DFT results

With LDA, we obtain for AsC$_2$Hf$_4$Sn (P-6m2) a DOS within ~0.2 eV of E$_F$ of 0.253 states/eV per atom. Calculations on COS (R3m) with vdW-DF2 yield a heat of formation of -0.80 eV/atom. With r2SCAN+D4, we obtain for C$_{10}$H$_{12}$As$_2$O$_4$ (P-1) an electron effective mass m* of 1.69 m_0. With PET-OMat-S (machine-learned potential), we obtain for Ni$_2$Pt (P-3m1) (in the Ir$_2$Pt lattice) a single-crystal elastic constant C44 of 34.37 GPa, a Poisson's ratio (Hill) of 0.254, a v$_L$ (polycrystal) of 3.548 km/s, a v$_t$ (polycrystal) of 2.037 km/s and a θ$_D$ from elastic constants of 274.0 K.